Simulation summary

Formula & Space group & Case & Method & Remark & E_f [eV/atom] & lab value \\
\hline
PbGe7 & P3m1 & - & RPBE & - & 0.11 & - \\
HfWSe2Te2 & P3m1 & - & r²SCAN+rVV10 & - & -0.61 & - \\
HfNb3N4 & Pm-3m & - & MACE-MPA-0 (machine-learned potential) & - & -1.15 & - \\
CdZn2HgSe2Te2 & Cmm2 & - & SevenNet-0+D3(BJ) (machine-learned potential) & - & -0.40 & - \\
YSc2In2N5 & Imm2 & - & r²SCAN+D3(BJ)+SOC & doubtful: it includes the strain energy of another functional's geometry & -1.26 & - \\
Pd3Co5Si8 & Cm & - & GGA-PBE & - & -0.53 & - \\
FeCoSn2 & P21 & - & SevenNet-l3i5 (machine-learned potential) & - & 0.11 & - \\
Cd3Cr2O7 & Cmcm & - & PBE+U & - & -1.63 & - \\
MoMn6Co & P-6m2 & - & GGA-PBEsol & - & 0.07 & - \\
Ni4SiGe & P-6m2 & - & RPBE & - & -0.35 & - \\
W3CP2 & R32 & - & GGA-PBEsol & - & -0.22 & - \\
Pb2SnTiO6 & Fm-3m & - & GGA-PBEsol & - & -1.90 & - \\
InGa3Al2As6 & Cm & - & GGA-PBEsol & - & -0.32 & - \\
AuTl3 & Pm-3n & - & optB88-vdW & - & 0.06 & - \\
CsRbSnF6 & P-3m1 & P-3m1 order with 0% unlike pairs & GGA-PBEsol & - & -2.77 & - \\
CsAg2SbTe4 & I-42m & - & GGA-PBEsol & - & -0.15 & - \\
CuScAsCl & R3m & - & r²SCAN+D3(BJ)-ATM & doubtful: it includes the strain energy of another functional's geometry & -0.84 & - \\
CaCdBiF & P4/nmm & - & r²SCAN & - & -1.77 & - \\
Zn3O2S & Imm2 & - & PW91 & doubtful: it includes the strain energy of another functional's geometry & -1.22 & - \\
Cu2TlS2 & I4/mmm & - & PET-OMat-S (machine-learned potential) & - & -0.27 & - \\
Hf2Si2Ge3C & Fmm2 & - & rev-vdW-DF2 & doubtful: it includes the strain energy of another functional's geometry & 0.17 & - \\
RuCuAl2 & P4/mmm & - & GGA-PBEsol & - & -0.50 & - \\
PdSeS & P21/c & - & PET-MAD-S 1.6 (machine-learned potential) & doubtful: it includes the strain energy of another functional's geometry & -0.33 & - \\
GaB2Sb2P & Amm2 & - & r²SCAN & doubtful: it includes the strain energy of another functional's geometry & 0.60 & - \\
Ir5NiGe3Si3 & Imm2 & - & GGA-PBEsol & - & -0.25 & - \\
SrPbNb2O6 & P4/mmm & - & SevenNet-l3i5 (machine-learned potential) & - & -2.35 & - \\
LiBSiO4 & I-4 & - & DFT-LDA & doubtful: it includes the strain energy of another functional's geometry & -2.93 & - \\
wurtzite GeC & P63mc & wurtzite starting geometry & PBE+D3(BJ) & - & 0.35 & - \\
SnO2 & Fd-3m & - & MACE-MPA-0+D3(BJ) (machine-learned potential) & - & -1.34 & SnO2 (rutile, P42/mnm): formation enthalpy = -138.8 kcal/mol \\
AgSbCrO4 & Imma & - & PBE+U & - & -1.57 & - \\
ErTlSeTe & R3m & - & MACE-MPA-0 (machine-learned potential) & - & -1.23 & - \\
GaSe & - & sheet & DFT-LDA & - & -0.54 & - \\